First-principles data

amorphous SiO2 with a surface OH density of 4.1 nm⁻², band of the symmetric Si-O stretch of O bonded to two Si (mixed with the Si-C stretch of CH2 bonded to C and Si; the lower in wavenumber of 2 such; one mode per cell) at the reacting site after the step O-H* + O-Si(nPr)Cl2* → (O)2Si(nPr)Cl* + HCl (earlier: Si(nPr)Cl3 binds at O-H and loses Cl as HCl), supercell cross-section 1.5 nm²; DFT-PBEsol (remark: such values missed their lab check in r2SCAN+rVV10; one small patch, and a learned potential made the glass; the product may have lower forms; less sure, as it couples to atoms that were held); harmonic wavenumber 678 cm-1
bare Ru(0001), band of the wag of H bonded to B and Ru (the lower in wavenumber of 2 such; one mode per cell) at the reacting site after the step BH3 → BH2* + H*, 1.0 nm² cell; rev-vdW-DF2 (remark: such values missed their lab check in r2SCAN+rVV10; the product may have lower forms); harmonic wavenumber 505 cm-1
chlorine-terminated silicon (100)-(2×1) with one chlorine atom at each end of every dimer, band of the Si-Cl stretch of Cl bonded to Si (the higher in wavenumber of 2 such; one mode per cell), supercell cross-section 1.2 nm²; DFT-PBEsol; harmonic wavenumber 578 cm-1
β-Si3N4(0001) with 6.0 NH2 and 6.0 NH per nm², band of the Hf-N stretch of NH2 bonded to Hf (mixed with the rock of CH3 bonded to N; 2 modes per cell) at the reacting site before the step N-Hf(NH2)(NMe2)2* + NH3 → N-Hf(NH2)2(NMe2)* + HNMe2 (earlier: Hf(NMe2)4 binds at N-H and loses NMe2 as HNMe2, then NH3 replaces the grafted group's NMe2 with NH2, releasing HNMe2), 1.5 nm² cell; DFT-PBEsol (remark: such values missed their lab check in r2SCAN+rVV10; less sure, as it couples to atoms that were held); harmonic wavenumber (intensity-weighted mean) 511 cm-1
bare Mo(110), band of the antisymmetric Mo-O stretch of OH bonded to three Mo (one mode per cell) at the reacting site after the step H2O → OH* + H* (H2O dissociates at a bond to H), 1.1 nm² cell; DFT-PBEsol (remark: such values missed their lab check in r2SCAN+rVV10; the product may have lower forms); harmonic wavenumber 312 cm-1
amorphous InGaZnO4 with 6.9 OH per nm², band of the O-H stretch of hydrogen-bonded OH bonded to In and Zr (one mode per cell) at the reacting site before the step O-ZrCl3* + H2O → O-ZrCl2(OH)* + HCl (earlier: ZrCl4 binds at O-H and loses Cl as HCl), 1.2 nm² cell; r2SCAN+rVV10 (remark: such values missed their lab check in r2SCAN+rVV10; one small patch, and a learned potential made the glass; other bonds also changed, which the equation doesn't show); harmonic wavenumber 2515 cm-1; harmonic wavenumber with D in place of H 1839 cm-1